First-principles data

With r2SCAN+rVV10, we obtain for the reaction Zr-O + HF → Zr-F + H-O of one molecule with one Zr-O bond in glassy Zr2Al2O7 (at one 2.38 Å bond picked as typical, with the attacked Zr bonded to 7 O, and the leaving O to 1 Al and 3 Zr at angles of 87°, 90° and 129° to the bond, in the product) (remark: a learned potential made the glass; other bonds change too; the molecule splits at another bond first) a Zr–O distance for the scissile bond (attacked to departing atom) of 3.57 Å, a distance of the molecule's fluorine atom from the attacked zirconium atom of 2.35 Å, a distance of the transferred hydrogen atom from the molecule's fluorine atom of 3.24 Å and an O(leaving)–H(transferred) distance of 0.99 Å.
With r2SCAN+rVV10, we obtain for the reaction Zr-O + HCl → Zr-Cl + H-O of one molecule with one Zr-O bond in glassy ZrO2 (at one 1.94 Å bond picked for a low transition state and for a low product, with the attacked Zr bonded to 6 O, and the leaving O to 2 Zr at an angle of 150° to the bond, in the product) (remark: a learned potential made the glass; other bonds change too; the molecule falls apart with no barrier) a Zr–O distance for the scissile bond (attacked to departing atom) of 3.92 Å, a distance of the molecule's chlorine atom from the attacked zirconium atom of 2.59 Å, a distance of the transferred hydrogen atom from the molecule's chlorine atom of 2.01 Å and an O(leaving)–H(transferred) distance of 0.98 Å.